With ωB97M-V//ωB97X-D3(BJ), we obtain for the gas-phase dissociative electron attachment e⁻ + BMe2(CH2SiMe3) → BMe2⁻ + CH2SiMe3 (remark: not checked against measurements) a thermodynamic threshold energy at 0 K of 4.52 eV.

Calculations on Be on Si's site in TiSi2 (Fddd) with PBEsol on r2SCAN geometries (remark: not checked against measurements) yield a Be impurity formation energy, referenced to bulk Be and bulk Si of 1.34 eV.

With r2SCAN, we obtain for H bound to the C vacancy in titanium silicon carbide (#194) (remark: not checked against measurements) a log₁₀ cv for 50% H trapping at 100 °C (cv in vacancies per host atom) of -17.2, a log₁₀ cv for 50% H trapping at 400 °C (cv in vacancies per host atom) of -9.6 and a log₁₀ cv for 50% H trapping at 800 °C (cv in vacancies per host atom) of -6.1.

With DD-PBE0 on HSE06 geometries, we obtain for lanthanum substituting for zirconium paired with yttrium substituting for zirconium (La_Zr–Y_Zr) in monoclinic zirconia (#14) (charge -1, spin 1/2, about C1 symmetry, nucleus: La with 7 O at 2.26 to 2.45 Å, part of the defect, 2.31 Å from the atom with the most spin) (remark: this charge is never the stable one; the isotropic part lacks core polarization) a ¹³⁹La isotropic hyperfine coupling constant of 158 MHz and an axial component T of the ¹³⁹La A-tensor (A∥ = a_iso + 2T) of 50.7 MHz.

Calculations on the reaction Ru(Me-amd)(CO)* → Ru(CO)* + Me-amd* on Ru(10-15) precovered with 11.8 O per nm² (1.35 nm² cell, Me-amd: N,N'-dimethylacetamidinate) with rev-vdW-DF2 (remark: this method missed its lab check on clean surfaces' barriers; the saddle has no imaginary mode on a rigid slab; the search may have missed a lower arrangement of the layer; DFT didn't follow the whole path) yield an activation energy (Ea) relative to the adsorbed reactant state of 1.36 eV.

Calculations on the band of the bend of OH bonded to Si (mixed with the motion of the slab's own bonds; Si-O stretch of OH bonded to Si; 2 modes per cell) at the reacting site before the step O-HfCl3* + H2O → O-HfCl2(OH)* + HCl (earlier: HfCl4 binds at O-H and loses Cl as HCl) on alpha-cristobalite SiO₂ (101) surface carrying 4.9 × 10¹⁴ single silanols/cm² (1.6 nm² cell) with r2SCAN+rVV10 (remark: not checked against measurements; less sure, as it couples to atoms that were held) yield an IR intensity per cell with the field normal to the surface of 140 km/mol.

With rev-vdW-DF2, we obtain for F at a subsurface interstitial site of Al-terminated RuAl(100) (the most weakly bound atom of an adsorbed layer of 5.6 F atoms/nm² (4 per cell), with the others left on the surface, most stable site up to 2.15 Å deep) (remark: metastable, as a structure with another adatom moved lies lower) a height of the fluorine atom over the uppermost atoms of the pristine surface of -2.42 Å, a shortest d(F–Al) of 1.88 Å, a shortest d(F–Ru) of 2.15 Å, a d(F–F) to the nearest other atom of the adlayer of 5.75 Å and a partial charge on F from Bader analysis of -0.95 e.

Calculations on oxygen interstitial close to the amorphous La₂O₃/amorphous SiO₂ interface (2.0 Å into the amorphous SiO2 from interface 1, bonded to 1 La + 1 O + 1 Si at charge 0, bonded to 2 Si at charge -2) with r2SCAN (remark: one site in one model; includes a wider rearrangement of the stack; not converged with the cell's size; the same calculation in HSE06 missed its lab check) yield an ε(0/-2) − E_VBM, a-La₂O₃ of 0.23 eV.

With HISS, we obtain for substitutional manganese in cubic diamond (C) (net spin moment: 2 μB for charge +1, 1 μB for charge 0) (remark: such values missed their lab check) a PL FWHM (0 K, electron capture, initial charge +1) of 0.19 eV and an emission bandwidth at 0 K for hole capture by a center of charge 0 of 0.19 eV.

Calculations on the aqueous cleavage of the Si-O bond of Si(CH2OH)(OH)2-OSiH3 (a cluster model of a low-k film or a silane's monolayer) by water (3 further explicit waters, in pure water, associative path) with B3LYP-D4/C-PCM (remark: this method missed its lab check) yield a ΔG at 25 °C from the lower to the upper of the two points defining the ωB97M-V barrier of 85.2 kJ/mol.

Calculations on solid Al2(C17H32N3)2(OMe)2(Me)2 (C17H32N3 has SMILES CCN(CC)C(=NC1CCCCC1)[N-]C1CCCCC1) (molecular crystal, space group C2/c, 2 formula units per primitive cell) with rev-vdW-DF2 (remark: this method missed its lab check on differences between like compounds; melting and decomposition are ignored; this method overstates metal-organics' vapor pressures, on average over tenfold; this functional's sublimation energies depend on the pseudopotentials) yield a log10 of the vapor pressure in Pa at 25 °C of -10.9, a log10 of the vapor pressure in Pa at 200 °C of 0.6, a log10 of the vapor pressure in Pa at 250 °C of 2.4, a log10 of the vapor pressure in Pa at 300 °C of 4.0 and a sublimation point at 1 Torr of 514 K.

With ωB97M-V//r2SCAN+rVV10, we obtain for the reaction Zr* + 4 F* + 2 CF3COOH(g) → Zr vacancy + ZrF2(CF3COO)2(g) + 2 HF(g) at a top Zr atom (originally bonded to 6 F) on ZrF₄ (β polymorph), (100) surface (1.54 nm² cell) (remark: r2SCAN+rVV10 missed its lab check on which materials etch) an overall reaction energy, normalized per atom removed of 3.90 eV.

Calculations on beryllium substituting for gallium paired with zirconium substituting for gallium (Be_Ga–Zr_Ga) in beta-gallium oxide (#12) (in its lowest form at each charge) with DD-r2SCAN (remark: not checked against measurements) yield an algebraically smallest eigenvalue of Pij, the elastic dipole tensor, in the 0 charge state (positive if the crystal expands) of -2.1 eV, a P2 (q = 0), elastic dipole tensor eigenvalue with P1 ≤ P2 ≤ P3 (positive for expansion) of 0.1 eV and a maximum eigenvalue of the elastic dipole tensor Pij for q = 0 (positive = expansive) of 0.6 eV.

Calculations on a Si dangling bond (backed by three Si, a centre of the Pb family) near the interface of SiO₂/Si(110) interface (0.9 Å into the Si from interface 1, total charge 0, reaction: Si• + H2 → Si-H + H) with RPBE (remark: one path at one site in one model; the same calculation in HSE06 missed its lab check) yield a ΔE(∞), reactants and products each at infinite separation of 1.30 eV.

Calculations on silicon substituting for aluminum paired with a missing arsenic atom (Si_Al–v_As) in zinc-blende aluminum arsenide (#216) (in its lowest form at each charge) with HSE06 (remark: not checked against measurements) yield a (-1/0) charge transition level above the VBM of 1.59 eV, a pressure derivative of the (0/-1) level position above the valence-band maximum of -19 meV/GPa and a pressure dependence of the (0/-1) level depth below EC, d(EC − ET)/dP of -3 meV/GPa.

With rev-vdW-DF2, we obtain for SiH2Cl adsorbed on Ni/Si-terminated NiSi(111) precovered with 1.9 Me-amd per nm² (1.54 nm² cell, Me-amd: N,N'-dimethylacetamidinate) (remark: the layer rearranges into a higher form than its reference, and a lower one may exist; the search may have missed a lower arrangement of the layer) a Bader net charge Q_ads of -0.32 e, a work function shift upon adsorption of -0.21 eV and a largest harmonic frequency of the adsorbed species of 2113 cm-1.